DFT results

- MoAlB$_{4}$ (space group No. 191), uniaxial strain ∥ [1$\bar{1}$00]: -0.8%: DFT-PBEsol volume 8.5 Å³/atom